Calculations on monoclinic Na<sub>4</sub>PtIn<sub>3</sub>O<sub>8</sub> in C2/m, monoclinic with r²SCAN yield a minimum Pt–O interatomic distance of 2.08 Å, a minimum In–O interatomic distance of 2.16 Å and a minimum Na–O interatomic distance of 2.29 Å.
With r²SCAN, we obtain for BaMg2Tl2 in I4/mmm a minimum Mg–Tl interatomic distance of 2.95 Å and a minimum Ba–Tl interatomic distance of 3.77 Å.
With r2SCAN+rVV10, we obtain for monoclinic C<sub>16</sub>H<sub>14</sub>N<sub>2</sub>O<sub>4</sub>S in P2<sub>1</sub>, monoclinic a minimum H–N interatomic distance of 1.02 Å, a minimum C–H interatomic distance of 1.08 Å, a minimum C–N interatomic distance of 1.15 Å, a minimum C–O interatomic distance of 1.22 Å, a distance between nearest carbon atoms of 1.38 Å and a minimum O–S interatomic distance of 1.43 Å.
Calculations on NiTe2O5 in Pnma with r2SCAN+U yield a minimum Te–O interatomic distance of 1.88 Å and a minimum Ni–O interatomic distance of 2.03 Å.
Calculations on tetragonal Ti<sub>3</sub>Ni<sub>2</sub>Zn in P4/mmm, tetragonal with r²SCAN yield a minimum Ti–Ni interatomic distance of 2.57 Å and a minimum Ti–Zn interatomic distance of 2.72 Å.
Calculations on hexagonal HfTaAlC in P-6m2, hexagonal with r²SCAN yield a minimum Ta–C interatomic distance of 2.20 Å, a minimum Hf–C interatomic distance of 2.24 Å, a minimum Ta–Al interatomic distance of 2.86 Å and a minimum Hf–Al interatomic distance of 2.97 Å.
Calculations on Y2Cu3Al in Fmmm with r²SCAN yield a minimum Cu–Al interatomic distance of 2.45 Å and a minimum Y–Cu interatomic distance of 3.02 Å.
With r²SCAN, we obtain for tetragonal Sr<sub>2</sub>Zn<sub>4</sub>InGe<sub>3</sub> in P-4m2, tetragonal a minimum Zn–Ge interatomic distance of 2.47 Å, a minimum Zn–In interatomic distance of 2.70 Å and a minimum Sr–Ge interatomic distance of 3.32 Å.
Calculations on GeOF2 in C2/m with r2SCAN+rVV10 yield a minimum Ge–F interatomic distance of 1.72 Å and a minimum Ge–O interatomic distance of 1.74 Å.
With r²SCAN, we obtain for CuAuGa2 in Imm2 a minimum Cu–Ga interatomic distance of 2.52 Å, a distance between nearest gallium atoms of 2.52 Å and a minimum Au–Ga interatomic distance of 2.64 Å.
With r2SCAN+rVV10, we obtain for orthorhombic C<sub>5</sub>H<sub>5</sub>CuN<sub>3</sub>O<sub>5</sub> in Pnma, orthorhombic a minimum C–H interatomic distance of 1.08 Å, a minimum O–N interatomic distance of 1.25 Å, a minimum C–O interatomic distance of 1.26 Å, a minimum C–N interatomic distance of 1.33 Å and a minimum Cu–O interatomic distance of 1.96 Å.
Calculations on tetragonal Li<sub>3</sub>Ba<sub>2</sub>HgSb<sub>4</sub> in P-4m2, tetragonal with r2SCAN+rVV10 yield a minimum Li–Sb interatomic distance of 2.71 Å, a minimum Hg–Sb interatomic distance of 2.91 Å and a minimum Ba–Sb interatomic distance of 3.62 Å.
Calculations on BaSrRhIn in R3m with r2SCAN+rVV10 yield a minimum Rh–In interatomic distance of 2.65 Å, a minimum Sr–In interatomic distance of 3.33 Å and a minimum Ba–Rh interatomic distance of 3.43 Å.
With r²SCAN, we obtain for CaRu2GeAs in I4mm a minimum Ru–As interatomic distance of 2.41 Å, a minimum Ru–Ge interatomic distance of 2.42 Å and a minimum Ca–Ge interatomic distance of 3.27 Å.
With r²SCAN, we obtain for tetragonal Na<sub>4</sub>Pa<sub>3</sub>O<sub>10</sub> in I4/mmm, tetragonal a minimum Pa–O interatomic distance of 2.00 Å and a minimum Na–O interatomic distance of 2.22 Å.
Calculations on triclinic KPb<sub>2</sub>CuF<sub>8</sub> in P-1, triclinic with r²SCAN yield a minimum Cu–F interatomic distance of 1.76 Å, a minimum Pb–F interatomic distance of 2.29 Å and a minimum K–F interatomic distance of 2.63 Å.
Calculations on tetragonal Ba<sub>2</sub>MgPt<sub>4</sub>Ge<sub>3</sub> in P-4m2, tetragonal with r²SCAN yield a minimum Pt–Ge interatomic distance of 2.57 Å, a minimum Mg–Pt interatomic distance of 2.64 Å and a minimum Ba–Pt interatomic distance of 3.42 Å.
With r²SCAN, we obtain for Nb10Sn3Ge3 in Fmm2 a distance between nearest niobium atoms of 2.57 Å, a distance between nearest germanium atoms of 2.59 Å, a minimum Nb–Ge interatomic distance of 2.69 Å and a minimum Nb–Sn interatomic distance of 2.78 Å.
Calculations on rhombohedral RhPd<sub>3</sub>Pt<sub>3</sub> in R-3, rhombohedral with r²SCAN yield a distance between nearest platinum atoms of 2.73 Å, a minimum Rh–Pt interatomic distance of 2.74 Å and a distance between nearest palladium atoms of 2.75 Å.
Calculations on monoclinic Sc<sub>2</sub>Pd<sub>2</sub>BiSb in Pm, monoclinic with r²SCAN yield a minimum Sc–Pd interatomic distance of 2.70 Å, a minimum Pd–Sb interatomic distance of 2.72 Å and a minimum Pd–Bi interatomic distance of 2.78 Å.
Calculations on monoclinic BaCaSb<sub>4</sub> in Pm, monoclinic with r2SCAN+rVV10 yield a distance between nearest antimony atoms of 2.90 Å, a minimum Ca–Sb interatomic distance of 3.30 Å and a minimum Ba–Sb interatomic distance of 3.50 Å.
Calculations on ScInSn2 in P4/mmm with r²SCAN yield a distance between nearest tin atoms of 2.91 Å and a minimum Sc–In interatomic distance of 3.07 Å.
Calculations on cubic Fe<sub>2</sub>GaSi in Pm-3m, cubic with r²SCAN yield a minimum Fe–Si interatomic distance of 2.34 Å and a minimum Fe–Ga interatomic distance of 2.44 Å.
With r²SCAN, we obtain for trigonal Ti<sub>3</sub>TaSn<sub>2</sub>C<sub>2</sub> in P3m1, trigonal a minimum Ti–C interatomic distance of 2.14 Å, a minimum Ta–C interatomic distance of 2.20 Å and a minimum Ti–Sn interatomic distance of 2.94 Å.